Simulation summary

With PBEsol ΔSCF on r²SCAN+rVV10 geometries, we obtain for a surface Co atom (bonded to H and 9 Co; level with the adsorbate-free surface's top heavy atom; one of 3 alike) beside reacted SiH2I2 (split into SiH (on Co), H (on Co) and 2 × I (on Co)) on bare Co(0001) (coverage 1.19 per nm²) (remark: its lab check passed, but had no case like this; other products may be lower; about the mean of a spin-split line) a Co 2p3/2 chemical shift referenced to the substrate's own Co 2p3/2 line of -0.18 eV.

With r²SCAN ΔSCF on r²SCAN+rVV10 geometries, we obtain for a surface Co atom (bonded to 7 Si, and to Cl of the adsorbate; 0.5 Å below the adsorbate-free surface's top heavy atom) beside reacted SiHCl3 (split into Cl2Si (on Co and Si), H (on Si) and Cl (on Co and Si)) on bare CoSi2(111), ending in a Si-Co-Si trilayer (coverage 0.91 per nm²) (remark: its lab check passed, but had no case like this; other products may be lower) a Co 2p3/2 chemical shift referenced to the substrate's own Co 2p3/2 line of -0.29 eV, an initial-state part of BE(Co 2p3/2) − BE(substrate Co 2p3/2) of -0.11 eV and a final-state term of ΔEB(Co 2p3/2) relative to the substrate peak of -0.18 eV.

With RPBE ΔSCF on r²SCAN+rVV10 geometries, we obtain for a Co atom (in C10H8Co; bonded to 10 C, and to Ru of the surface) of reacted CoCp2 (split into C10H8Co (on Ru) and 2 × H (on Ru)) on bare RuAl(110) (coverage 1.00 per nm²) (remark: not checked against measurements; other products may be lower; less sure for a transition metal in a compound) a core-level Co 2p3/2 binding-energy shift (relative to Co bonded to 7 C in gaseous CoCp(CO)2, after adding the adsorbate-free surface's work function) of -2.46 eV.

Calculations on a Co atom (bonded to 7 C) of intact adsorbed CoCp(CO)2 on amorphous Al2O3 with 7.2 F atoms/nm² (surface coverage 0.90 nm⁻²) with PBEsol ΔSCF on r²SCAN+rVV10 geometries (remark: not checked against measurements; one small patch, and a learned potential made the glass; the surface is metastable, as it has a lower form; a bond of the surface opens; less sure for a transition metal in a compound) yield a core-level Co 2p3/2 binding-energy shift (relative to Co bonded to 7 C in gaseous CoCp(CO)2) of 0.74 eV.